| compound | space group | method | theoretical density [g/cm³] | ΔE vs. competing phases [meV atom⁻¹] | cohesive energy Ec [eV atom⁻¹] | total density of states (TDOS) at EF [per eV per atom] |
|---|---|---|---|---|---|---|
| ScRu3Au | Cm | r2SCAN | 11.79 | 348 | 5.31 | 0.96 |